Task: estimate the r²SCAN+rVV10 result for a short-circuited TiB2(0001)/Al0.75Sc0.25N(0001)/TiB2(0001) capacitor with a wurtzite film and Ti-terminated electrodes (8 cation layers, cation-ordered alloy with the minority species in zigzag chains, AlB2-structured TiB2 strained into lattice match with the film, sharp-interface monodomain model) (remark: not checked against measurements).
Answer: minor principal strain imposed on the electrode to fit the film (positive in tension) 6.1 % and maximum in-plane principal strain applied to the electrode to match the film (positive for tension) 6.8 %